crystal	case	theory	F–Si distance (bond to the surface, before recoil) [angstrom]	net atomic charge from Bader analysis of the F atom about to be kicked [e]
Si(110) with singly terminated top-layer atoms (0.8 per nm² carrying F instead of H, any others keeping H)	recoil ejection of F from the surface, kick along the outward normal to the F atom, which has 1 F-Si bond to the surface and is outermost, 1.25 nm² cell at 0 K	r2SCAN	1.63	-0.86